Calculated properties

formula & symmetry & case & method & remark & result \\
\hline
Ga-Zn-O in the amorphous phase (Ga:Zn at. ratio 1:2) & - & O atom (bonded to 1 Ga and 3 Zn; 3.58 Å from the defect) at an O vacancy holding one H (charge -1; as H on metal; the missing O was bonded to 4 Zn; nearest metals Zn at 1.7 Å, Zn at 2.0 Å, Zn at 2.3 Å, Zn at 2.7 Å and Zn at 3.3 Å) & DFT (r2SCAN) & such values missed their lab check; a learned potential made the glass; it may ionize in a larger cell; metals trap two of the electrons, and in HSE06 such forms are almost never as stable as charge +1; includes a lasting rearrangement of the glass & quadrupole coupling C_Q of ¹⁷O 1.93 MHz; field-gradient asymmetry η 0.19 \\
hexagonal Ti$_2$AlN & P6$_3$/mmc & vanadium atom occupying an Al lattice site & RPBE on r2SCAN geometries & - & magnetic moment of V 1.27 μB \\
the reaction Mo(NH)I* → MoI* + NH* on Mo/N-terminated β-Mo2N(001) & - & - & harmonic transition-state theory on optB88-vdW//rev-vdW-DF2 & the same calculation in rev-vdW-DF2 missed its lab check on barriers; the program warned about an electronic state; a lower path, on which other bonds change too, may exist & log10 of the forward rate constant in s⁻¹ (200 °C) -0.9; log10 of the forward rate constant in s⁻¹ (300 °C) 1.5; log10 of the forward rate constant in s⁻¹ (400 °C) 3.1 \\
amorphous indium gallium zinc oxide with an atomic ratio of In:Ga:Zn = 3:2:1 & - & O atom (bonded to 1 In, 1 Ga and 2 Zn; 3.59 Å from the defect) at an O vacancy holding two H (charge 0; as two H on metals; the missing O was bonded to 3 In and 1 Ga; nearest metals In at 2.1 Å, Ga at 2.2 Å, In at 2.4 Å, In at 2.4 Å and Ga at 3.7 Å) & HSE06 on r2SCAN geometries & such values missed their lab check; a learned potential made the glass; the sign means little, as η is near 1 & quadrupole coupling C_Q of ¹⁷O 3.20 MHz \\
interstitial H in amorphous Al-Sn-Zn oxide (Al:Sn:Zn = 1:2:4) & - & charge -1, with H bonded to Sn at 1.80 Å, Zn at 2.07 Å, and 2.31 Å from the nearest O & DFT (r2SCAN) & a learned potential made the glass; this method's wavenumbers just missed their lab check & highest harmonic wavenumber of H 1666 cm-1; Bader charge of H -0.47 e \\
bilayer of GaSe-type Ga2SSe (S-Ga-Ga-Se from the bottom) sliding from AbbA BccB to AbbA CaaC stacking & - & site order: bottom to top, uppercase = anion & DFT-LDA & not checked against measurements & peak interlayer shear stress (out of AbbA BccB stacking) 329 MPa \\
decomposition of Al(C$_2$H$_5$)$_3$* to Al(C$_2$H$_5$)$_2$* + C$_2$H$_5$* on the (110) face of RhAl terminated by both aluminum and rhodium and carrying 15.8 Al adatoms per square nanometer & - & simulation cell of 1.01 nm² in the surface plane & rev-vdW-DF2 & this method missed its lab check on clean surfaces' barriers; the surface itself rearranges & activation barrier from the adsorbed reactant 0.01 eV; energy of the transition state relative to the gas-phase reactant -1.37 eV; energy of the transition state less that on the clean surface, both relative to the gas 0.13 eV \\
bixbyite In2O3 & Ia-3 & Re on In's site, charge +4, on the In site with 6 O at 2.13 to 2.23 Å, atom: In with 6 O at 2.11 to 2.48 Å, 3.5 Å from the defect & DFT (r2SCAN) & - & Bader charge of In (ground state) 1.93 e; change in the Bader charge of In (from the perfect crystal) -0.01 e \\
clean (211)-oriented tungsten surface & - & recoil ejection of W from the surface, kick along the outward normal to the outermost W, 8 W-W bonds to the surface, 0.98 nm² cell at 0 K & r2SCAN+rVV10 on r2SCAN geometries & the same calculation in r2SCAN missed its lab check on differences between elements' cohesive energies; the free atom's calculated spin isn't the real one's & frozen-atom removal energy (to take neutral W far away with every atom frozen) 9.97 eV \\
amorphous In-Ga-Zn oxide (In:Ga:Zn = 1:1:4) & - & In atom (bonded to 5 O; 2.71 Å from the defect) at interstitial H (charge +1; as a hydroxyl; nearest metals Zn at 2.4 Å, Zn at 2.4 Å, Zn at 2.5 Å, Zn at 2.7 Å and In at 2.7 Å) & DFT (r2SCAN) & not checked against measurements; a learned potential made the glass; without the cell's charged background, about 0.2 eV higher per unit of positive charge; with the core hole its sign may differ & initial-state In 1s binding-energy shift (relative to its element's mean in the defect-free film) 0.03 eV; initial-state In 1s binding-energy shift (relative to the same atom without the defect) 0.05 eV \\
HfZrO4 & Pc & F on O's site next to La on Zr's site, polar orthorhombic phase, Hf and Zr in alternate (001) planes, charge -1, spin 1/2, on the O site with 1 Hf and 2 Zr at a mean 2.11 Å, about C1 symmetry, nucleus: F with 1 Zr at 2.17 Å, 1 Hf at 2.18 Å and 1 La at 2.45 Å, part of the defect, 2.17 Å from the atom with the most spin & hybrid DFT (HSE06) & this charge is never the stable one & net spin on the atom (in its Voronoi cell) 0.022 electrons; net p spin on the atom (in its PAW sphere) 0.002 electrons \\
Si3H8 adsorbed on Ni-terminated δ-Ni2Si(100) (axes b < a < c) precovered with 5.7 Cl per nm² & - & 1.05 nm² cell & optB88-vdW//rev-vdW-DF2 & the same calculation in rev-vdW-DF2 missed its lab check on clean surfaces; an adsorbed state may be short-lived; it may split as it lands; an adsorbate has partly split & change in adsorption energy from the clean surface (positive if weaker) 1.74 eV \\
protolytic elimination of HCl from GeCl$_4$ + CH$_3$C(O)OH to form GeCl$_3$OC(CH$_3$)(O) in the gas phase & - & - & r2SCAN-D4//ωB97X-D3(BJ) & - & reaction enthalpy at 298 K 28.2 kJ/mol \\
beta-Si$_3$N$_4$ & - & Ti$_{Si}$-C$_{Si}$ complex, net spin moment: 1 μB for charge -1, 0 μB for charge -2, metastable defect configuration for charge -1 & HSE06 + one-dimensional multiphonon theory & the spin is unsure; a lower electronic state was found; depends on where the coupling is taken; such values missed their lab check badly, and real capture can be far faster & direct multiphonon capture cross-section at 300 K (electron capture at charge -1) 3.3e-19 cm²; direct multiphonon capture cross-section at 150 K (electron capture at charge -1) 2.7e-20 cm²; direct multiphonon capture cross-section at 450 K (electron capture at charge -1) 1.6e-18 cm²; direct multiphonon capture coefficient at 300 K (electron capture at charge -1) 4.6e-12 cm³/s; activation energy of the capture cross-section near 300 K (electron capture at charge -1) 0.10 eV \\
amorphous indium gallium zinc oxide with an atomic ratio of In:Ga:Zn = 5:1:3 & - & metal with a share of the trapped electrons at an O vacancy (charge 0) & LAK on r2SCAN geometries & such values missed their lab check; a learned potential made the glass & size of the quadrupole coupling C_Q of ⁷¹Ga (mean over 5 sites where that is Ga) 18.0 MHz; size of the quadrupole coupling C_Q of ⁷¹Ga (lowest of 5 sites where that is Ga) 14.0 MHz; size of the quadrupole coupling C_Q of ⁷¹Ga (highest of 5 sites where that is Ga) 27.7 MHz; scatter (1σ) of the size of the quadrupole coupling C_Q of ⁷¹Ga (over 5 sites where that is Ga) 5.6 MHz \\
In-Zn-O in the amorphous phase (In:Zn at. ratio 5:1) & - & O atom (bonded to 2 In and 1 Zn at 1.95 to 2.15 Å), defect-free quenched configuration #7 & LAK on r2SCAN geometries & such values missed their lab check; a learned potential made the glass & quadrupole coupling C_Q of ¹⁷O -3.19 MHz \\
RhCl(PF3)2(a) → Rh(PF3)2(a) + Cl(a) on the Rh(211) surface with a preadsorbed chlorine density of 5.6 atoms/nm² & - & 1.78 nm² cell & harmonic transition-state theory on rev-vdW-DF2 & this method missed its lab check on clean surfaces' barriers; the saddle has no imaginary mode on a rigid slab; may be too fast, as any rise to the separated fragments isn't counted & log10 of the reaction probability per collision from the gas (300 °C, if the layer doesn't block it) 0.0 \\
bilayer of α-In2Se3-type In2Te3 (fourfold side down) sliding from AbBcA BcCaB to AbBcA CaAbC stacking & - & site order: bottom to top, uppercase = anion & r2SCAN+rVV10 & not checked against measurements; rough, as the gap is nearly or fully closed; a layer's own planes slip at some shifts, so it may keep its form only by symmetry & change in the electrostatic potential step (vacuum above minus below) 15.9 mV; switchable 2D polarization (half the magnitude of the change in the vertical dipole per area) 0.071 pC/m; interlayer binding energy (in AbBcA BcCaB stacking) 15.93 meV/Å²; peak interlayer shear stress (out of AbBcA BcCaB stacking) 352 MPa \\
molybdenum (100) (clean starting surface, added chlorine coverage 1.3 nm⁻²) & - & recoil ejection of Cl from the surface, chlorine at the very top of the slab, attached through 2 Cl–Mo bonds, recoiling perpendicularly outward, 0 K, 0.79 nm² cell & r2SCAN molecular dynamics & not checked against measurements & outward kinetic energy left to the Cl once it has escaped (estimated after a recoil of 6.802 eV) 2.09 eV \\
monoclinic HfO$_2$ & P2$_1$/c & Sn$_{Hf}$-C$_{O}$ complex, charge +1, spin 1/2, on the O site with 3 Hf at a mean 2.08 Å, about C1 symmetry, nucleus: O with 2 Hf at 1.99 to 2.10 Å and 1 Sn at 2.06 Å, 2.8 Å from the atom with the most spin & DD-PBE0 on HSE06 geometries & this charge is never the stable one & isotropic ¹⁷O hyperfine coupling a -7.13 MHz; axial ¹⁷O hyperfine coupling b (A∥ = a + 2b) -3.39 MHz; quadrupole coupling eQVzz/h of ¹⁷O -1.69 MHz; net spin on the atom (in its Voronoi cell) 0.019 electrons \\
bare AlN(10-10) & - & Mo atom (bonded to 6 C) of intact adsorbed Mo(CO)6, coverage 1.08 per nm² & r2SCAN on r2SCAN+rVV10 geometries & a bond of the surface opens & Bader charge of Mo (ground state) 1.43 e; Bader charge of Mo (with the core hole, counting its charge) 1.10 e; adsorbate's gain of Bader electrons with the core hole (which overstates the charge transfer) 0.28 \\
added oxygen atom in amorphous W$_4$N & - & one structural model, bottleneck (highest saddle) of the easiest percolating pathway, distances to W: 1.91, 1.99, 2.04 Å, zero-point energy neglected & RPBE on rescaled r2SCAN geometries & not checked against measurements; a most stable site has a host atom moved to another place, and a lower one may have been missed; for H in metallic glasses such barriers are mostly above the measured ones; a learned potential made the glass & activation energy of diffusion 2.29 eV \\
Ga-Zn-O in the amorphous phase (Ga:Zn at. ratio 2:1) & - & O atom (neighbours Ga at 1.90 Å (which has 3 O), Zn at 1.99 Å (4 O), Ga at 2.14 Å (5 O), Zn at 2.15 Å (4 O); 5.56 Å from the defect) at an O vacancy holding one H (charge 0; as H on metal; the missing O was bonded to 2 Ga and 1 Zn; nearest metals Ga at 1.8 Å, Ga at 1.8 Å, Zn at 2.2 Å, Ga at 3.0 Å and Zn at 3.1 Å) & HSE06 on r2SCAN geometries & a learned potential made the glass; this form is never the stable one in HSE06 & net s spin on the atom (in its PAW sphere) 0.006 electrons; net p spin on the atom (in its PAW sphere) 0.048 electrons \\
reaction RhCl3* → RhCl2* + Cl* on Si-terminated MnP-type RhSi(011) (axes b < a < c) precovered with 7.6 CH3 per nm² & - & simulation cell of 1.58 nm² in the surface plane & RPBE//rev-vdW-DF2 & the layer rearranges into a higher form than its reference, and a lower one may exist; the search may have missed a lower arrangement of the layer; the reactant is unbound in this method, so this means little & activation barrier from the adsorbed reactant 0.12 eV \\
amorphous indium gallium zinc oxide with an atomic ratio of In:Ga:Zn = 2:1:2 & - & O atom (bonded to 1 In, 1 Ga and 1 Zn at 1.82 to 2.12 Å), defect-free quenched configuration #7 & r2SCAN with semicore states & such values missed their lab check; a learned potential made the glass & quadrupole coupling C_Q of ¹⁷O 5.30 MHz \\
single arsenic vacancy near the interface of fully strained In$_{0.5}$Al$_{0.5}$As on (001)-oriented In$_{0.5}$Ga$_{0.5}$As & - & 0.7 Å into the In0.5Ga0.5As from interface 1, at a site bonded to 1 Al + 1 Ga + 2 In & hybrid DFT (HSE06) & one site in one model; one charge is only metastable; this method missed its lab check; includes rebonding & vertical level above valence band of In0.5Ga0.5As (charge +2 to +1) 0.13 eV; relaxation energy after the vertical transition (charge +2 to +1) 0.72 eV; mass-weighted displacement ΔQ between the charge states (+2/+1) 8.3 amu^½ Å \\
cubic AlAs & F-43m & under hydrostatic tension & DFT (r2SCAN) & - & volume change (at 0.8% mean linear strain) 2.4 %; volume change (at 2% mean linear strain) 6.1 %; volume change (at 4% mean linear strain) 12.5 %; volume change (at 6% mean linear strain) 19.1 %; volume change (at 8% mean linear strain) 26.0 %; volume change (at 10% mean linear strain) 33.1 % \\
amorphous indium gallium zinc oxide with an atomic ratio of In:Ga:Zn = 1:3:2 & - & Ga atom (bonded to 4 O; 2.67 Å from the defect) at interstitial H (charge -1; as a hydroxyl; nearest metals Ga at 2.4 Å, Ga at 2.7 Å, Ga at 2.7 Å, Zn at 2.7 Å and Zn at 2.7 Å) & DFT (r2SCAN) & not checked against measurements; a learned potential made the glass; metals trap two of the electrons, and in HSE06 such forms are almost never as stable as charge +1; includes a lasting rearrangement of the glass; without the cell's charged background, about 0.2 eV higher per unit of positive charge; with the core hole its sign may differ & initial-state Ga 1s binding-energy shift (relative to its element's mean in the defect-free film) 0.26 eV; initial-state Ga 1s binding-energy shift (relative to the same atom without the defect) 0.07 eV \\
α-AlF$_3$(01-12) at its sixfold-coordinated site & - & reaction Al* + 3 F* + HBr(g) → Al vacancy + AlF2Br(g) + HF(g) at a top Al atom (originally bonded to 6 F), lateral cell area of 1.92 nm² & HSE06-D3(BJ)//r2SCAN+rVV10 & r2SCAN+rVV10 missed its lab check on which materials etch & overall reaction energy per atom removed 5.44 eV \\
Ru & P63/mmc & Al-Ti pair (Al on Ru's site and Ti on Ru's site), 96-site supercell & DFT (r2SCAN) & - & Al-Ti distance (in the most stable configuration found) 5.05 Å \\
cleavage of adsorbed cyclo[CH(SiI)CHCHCHCH] into adsorbed cyclopentadienyl and adsorbed SiI on the Si-terminated Mo$_5$Si$_3$(110) surface & - & - & optB88-vdW//rev-vdW-DF2 & not checked against measurements; a bond is so stretched that an adsorbate may be little more than its pieces & reaction energy (each species adsorbed separately) 0.21 eV \\
hexagonal Re & P6$_3$/mmc & vacancy-mediated migration of In, substitutional on the Re site, paired with V_Re & optB86b-vdW on r2SCAN geometries & not checked against measurements & migration barrier (within the (001) plane) 1.87 eV; upper bound on the migration barrier (in all three dimensions) 1.97 eV; top of the highest hop in which the guest moves (above the lowest guest-vacancy pair) 1.02 eV; solute-vacancy binding energy (positive if they attract) 0.47 eV \\